Computed values

PuMnRbCl6 (space group P-31c) / r2SCAN+U+rVV10 shifted to the HSE06 gap / onset of direct absorption at 1 per μm 5.74 eV / theoretical onset above band gap 2.14 eV / onset of direct absorption at 10 per μm 6.40 eV / direct absorption at 589 nm 0.00 per μm / efficiency of an ideal solar cell 0.5 μm thick by direct absorption 0.1 %
BeMo3TaB3 (space group Amm2) / r2SCAN meta-GGA / permittivity at 633 nm (ε1) 1.9 / permittivity at 633 nm (ε2) 19